DFT results

amorphous InGaZnO4 of low density (5.24 g/cm³), Ga atom (bonded to 5 O at 1.88 to 1.96 Å), defect-free, quenched sample 2 by r2SCAN with semicore states (remark: such values missed their lab check; a learned potential made the glass) => ⁷¹Ga QCC (C_Q) 14.8 MHz